Computed values

| formula | symmetry | functional | remark | formation energy referenced to the R3 phases of NaSr2InBr6 and NaSr2InI6 [meV/atom] |
|---|---|---|---|---|
| NaSr2InI2Br4 | P1, #1 | HSE06 hybrid DFT | doubtful: it includes the strain energy of another functional's geometry | 5.678 |